Computed values

Within r2SCAN, a LaFe2P2(103) slab (space group I4/mmm) (terminated by Fe over P) is found to have a moment within spheres of topmost atoms (Fe) of 2.55 μB.

a CuNi2(PO4)2(011) slab (space group P2_1/c) (terminated by Ni over half a layer of O and O) was studied in r²SCAN+U, where its moment within spheres of topmost atoms (Ni) equals 1.61 μB and its moment within spheres of topmost atoms (Cu) equals 0.69 μB.

a HfTi6Sn4(01-12) slab (space group R-3m) (terminated by Sn over 2 Ti) was studied in r2SCAN, where its moment within spheres of topmost atoms (Ti) equals 0.45 μB.

a Sr4AlRuO8(010) slab (space group Cmmm) (terminated by 2 O over 2 Sr) was studied in r2SCAN, where its moment within spheres of topmost atoms (Ru) equals 1.49 μB.

a Sr2VO(AsO4)2(010) slab (space group Cc) (terminated by 2 O over Sr and As) was studied in r²SCAN+U, where its moment within spheres of topmost atoms (V) equals 0.74 μB.

a BaMn3O6(110) slab (space group C2/m) (terminated by BaO over 2 O) was studied in r2SCAN, where its moment within spheres of topmost atoms (Mn) equals 3.14 μB.

Within r2SCAN, a Fe2Co3Ni2(001) slab (space group C2/m) (terminated by Co over Ni) is found to have a moment within spheres of topmost atoms (Co) of 2.10 μB, a moment within spheres of topmost atoms (Ni) of 0.83 μB and a moment within spheres of topmost atoms (Fe) of 3.03 μB.

a Ca4IrO6(01-12) slab (space group R-3c) (terminated by half a layer of Ca over O) was studied in r2SCAN, where its moment within spheres of topmost atoms (Ir) equals 0.45 μB.

Within r²SCAN+U, an AgFeV2O7(001) slab (space group P-1) (terminated by O over Ag) is found to have a moment within spheres of topmost atoms (Fe) of 3.92 μB.

The (10-1) surface of MnTe2S6 (space group C2/m) (ending in S over Te) was studied in r²SCAN+rVV10, where its moment within spheres of topmost atoms (Mn) equals 2.89 μB.

Within r²SCAN+U, an Y2FeCrO6(10-1) slab (space group P2_1/c) (terminated by O over 2 O and Y) is found to have a moment within spheres of topmost atoms (Cr) of 2.25 μB and a moment within spheres of topmost atoms (Fe) of 3.78 μB.

a Mn3Ta2S8(110) slab (space group Pbam) (terminated by Mn over S, S and Ta) was studied in r2SCAN, where its moment within spheres of topmost atoms (Mn) equals 3.26 μB.

a Ba3Ru2O9(11-20) slab (space group R-3c) (terminated by Ba3O2 over O) was studied in r2SCAN, where its moment within spheres of topmost atoms (Ru) equals 0.87 μB.

The (01-12) surface of MgMn(CO3)2 (space group R-3) (ending in half a plane of C2O2 over 2 O) was studied in r²SCAN+U, where its moment within spheres of topmost atoms (Mn) equals 4.25 μB.

Within r2SCAN, a Ni2FeO4(110) slab (space group Fd-3m) (terminated by half a layer of O over half a layer of Ni, half a layer of O and NiFeO2) is found to have a moment within spheres of topmost atoms (Ni) of 1.39 μB and a moment within spheres of topmost atoms (Fe) of 3.33 μB.

Within r2SCAN, a EuRu2Ge2(103) slab (space group I4/mmm) (terminated by Ru over Ge) is found to have a moment within spheres of topmost atoms (Eu) of 6.80 μB.

an iron thiochromite(40-1) slab (space group C2/m) (terminated by S over Cr) was studied in r2SCAN, where its moment within spheres of topmost atoms (Cr) equals 2.67 μB and its moment within spheres of topmost atoms (Fe) equals 3.20 μB.

Within r2SCAN, a CaRu2O6(10-11) slab (space group P-31m) (terminated by half a layer of Ca over O) is found to have a moment within spheres of topmost atoms (Ru) of 0.23 μB.

The (20-1) surface of Zr2Cr3Mn (space group C2/m) (ending in half a plane of Cr over Zr) was studied in r2SCAN, where its moment within spheres of topmost atoms (Cr) equals 3.46 μB and its moment within spheres of topmost atoms (Mn) equals 3.31 μB.

a Ca2FeReO6(10-1) slab (space group P2_1/c) (terminated by half a layer of O over half a layer of O, O, Ca2FeRe, O, 2 O, 2 O and O) was studied in r2SCAN, where its moment within spheres of topmost atoms (Re) equals 0.29 μB and its moment within spheres of topmost atoms (Fe) equals 3.38 μB.

a cobalt(II) metaphosphate(100) slab (space group C2/c) (terminated by O (out of PO) over half a layer of Co, O, P (out of PO) and O) was studied in r²SCAN+U, where its moment within spheres of topmost atoms (Co) equals 2.39 μB.

Within r²SCAN+U, a MgMnGe2O6(001) slab (space group C2/c) (terminated by 2 O over O) is found to have a moment within spheres of topmost atoms (Mn) of 4.04 μB.

Within r²SCAN+U, the (100) surface of NiNb2O6 (space group Pbcn) (ending in half a plane of Ni over O) is found to have a moment within spheres of topmost atoms (Ni) of 1.57 μB.

Within r2SCAN, an ErCoSi(001) slab (space group Pnma) (terminated by Er over Si) (remark: 4f moments left out) is found to have a moment within spheres of topmost atoms (Co) of 0.12 μB.